## CsNaPo (space group P4/nmm), (100) surface, 5.4 Å film
r2SCAN meta-GGA results
VBM depth below vacuum: 3.1 eV

## ordered Sn0.25Ge0.75 (space group Pmm2, no. 25), (110) surface, 10.6 Å thick hydrogen-passivated film
BLYP results
VBM depth below vacuum: 4.3 eV